Relaxed structures from a DFT study of the aqueous cleavage of the Si-C bond of Si(OH)3-CH3 (a cluster model of a low-k organosilicate) by HF; 1 further explicit water

They can include metastable forms and fragments. Learned potentials proposed many of the starting structures.

The reactants' complex (1 C, 1 F, 9 H, 4 O and 1 Si atoms, singlet), relaxed in B3LYP-D4 in a continuum of water:
16
pbc="F F F"
O -0.36 0.157 1.488
Si 0.846 0.197 0.382
O 0.075 0.297 -1.095
O 1.785 -1.159 0.407
C 1.949 1.627 0.721
F -2.652 -1.28 0.928
O -2.449 -0.663 -1.399
H -1.155 -0.401 1.355
H 0.618 0.249 -1.898
H 1.381 -2.019 0.215
H 2.431 1.522 1.706
H 2.74 1.696 -0.043
H 1.377 2.568 0.713
H -2.617 -1.06 -0.07
H -1.524 -0.303 -1.415
H -2.445 -1.429 -1.995

The products' complex (1 C, 1 F, 9 H, 4 O and 1 Si atoms, singlet), relaxed in B3LYP-D4 in a continuum of water:
16
pbc="F F F"
O 1.653 -0.642 0.011
Si 1.358 0.449 1.154
O 0.611 -0.155 2.469
O 0.605 1.727 0.485
C -2.043 -0.698 -0.091
F 2.765 0.929 1.774
O 0.793 -0.384 -2.48
H 1.336 -0.514 -0.929
H 0.25 2.429 1.052
H -0.139 -0.113 -2.475
H -2.094 -0.215 0.897
H -1.263 -1.472 -0.082
H -1.801 0.058 -0.852
H -3.015 -1.158 -0.323
H 1.25 0.313 -2.977
H -0.267 -0.555 2.368

An intermediate (1 C, 1 F, 9 H, 4 O and 1 Si atoms, singlet), relaxed in B3LYP-D4 in a continuum of water:
16
pbc="F F F"
O 2.03 0.012 -1.386
Si 0.332 -0.432 -1.43
O 0.012 0.727 -2.629
O 0.824 -2.015 -1.785
C -0.034 0.06 0.364
F -1.367 -1.01 -1.637
O -0.487 0.85 3.211
H 2.162 0.961 -1.257
H -0.918 0.719 -2.898
H 0.064 -2.601 -1.905
H -1.116 0.121 0.561
H 0.416 -0.707 1.018
H 0.447 1.028 0.582
H -1.109 1.609 3.233
H -0.901 0.105 3.698
H -0.355 0.575 2.259

An intermediate (1 C, 1 F, 9 H, 4 O and 1 Si atoms, singlet), relaxed in B3LYP-D4 in a continuum of water:
16
pbc="F F F"
O -0.513 -2.725 0.063
Si -0.601 -1.178 0.447
O -1.4 -0.392 -0.671
O -0.076 -0.566 1.759
C 1.917 -0.386 -1.198
F -0.245 1.81 2.189
O -1.526 2.159 -0.293
H -0.054 -3.363 0.636
H -1.501 0.621 -0.568
H -0.158 0.809 2.041
H 2.957 -0.225 -1.519
H 1.322 -0.742 -2.05
H 1.936 -1.148 -0.4
H -1.133 2.275 0.598
H 1.508 0.561 -0.82
H -2.435 2.491 -0.216
